Calculated properties

| crystal | functional | remark | result |
|---|---|---|---|
| SiI2OH on tetragonal WSi2(112) with Si termination | RPBE//rev-vdW-DF2 | the same calculation in rev-vdW-DF2 missed its lab check; some starts fell apart, so it may be short-lived | energy of formation from H2O(g), SiH4(g), HI(g) and H2(g) -2.34 eV |
| AlH3(N(CH3)3) on the Al-terminated Al3Ta(110) surface | detailed balance with unit sticking on RPBE//rev-vdW-DF2 | the same calculation in rev-vdW-DF2 missed its lab check on binding energies | log₁₀ of the desorption rate coefficient in s⁻¹ at 200 °C 10.2; log₁₀ of the desorption rate coefficient in s⁻¹ at 300 °C 11.5; log₁₀ of the desorption rate coefficient in s⁻¹ at 400 °C 12.4 |